First-principles data

With DFT (r2SCAN), we obtain for YIn3N4 (P-43m) an optical birefringence (extraordinary minus ordinary) of 0.000.

Calculations on wolframite-type GaTaO4 (P2/c) (+2.4% biaxial strain in the (001) plane) with MACE-MPA-0+D3(BJ) (machine-learned potential) yield a ΔE vs. the undeformed cell of 12.17 meV/atom and an average in-plane stress (tensile positive) of 7.103 GPa.